{"compound": "tetragonal ordered Mg0.25Cd0.5Zn0.25Te", "space_group": "P-42m", "method": "GAM", "effective mass of electrons [mₑ]": 0.09}
{"compound": "orthorhombic Pt3CoFe2", "space_group": "Cmmm", "system": "pressure: 10 GPa", "method": "r²SCAN", "unit cell dimension a [Å]": 3.782, "lattice parameter b [Å]": 11.38, "unit cell dimension c [Å]": 7.360, "density [g/cm3]": 15.86, "average nearest-neighbor distance [Å]": 2.627, "shortest Pt–neighbor distance in the first coordination shell [Å]": 2.615}
{"compound": "CaMn2P2", "space_group": "I4/mmm", "system": "-0.5% biaxial strain in the (001) plane", "method": "PBEsol", "total energy per atom referenced to zero strain [meV per atom]": 0.654, "average in-plane stress (σxx + σyy)/2 (tensile > 0) [GPa]": -1.328}
{"compound": "rhombohedral IrZnF6", "space_group": "R-3", "method": "SevenNet-l3i5 (machine-learned potential)", "formation energy per atom [eV/atom]": -1.81}
{"compound": "trigonal barium zincate", "space_group": "P3121", "method": "PBEsol", "computed bandgap [eV]": 2.42}
{"compound": "monoclinic Mn2MgCl6", "space_group": "C2/m", "method": "r2SCAN+rVV10", "remark": "not the ground state", "GH [GPa]": 13.25, "Young's modulus E in the Hill approximation [GPa]": 33.65, "maximum spin magnetic moment on a single atom [μB]": 4.566, "Poisson's ratio (Voigt–Reuss–Hill average)": 0.270}
{"compound": "monoclinic Pd2BaAs2", "space_group": "C2/m", "system": "pressure: 3 GPa", "method": "r²SCAN", "density [g/cm3]": 8.085, "average nearest-neighbor distance [Å]": 2.724, "shortest distance between palladium and a neighbouring atom [Å]": 2.513}
{"compound": "tetragonal Au4SrSb4", "space_group": "I4/m", "method": "GAM", "D(E) averaged from about 0.2 eV below to about 0.2 eV above EF [states/eV per atom]": 0.302}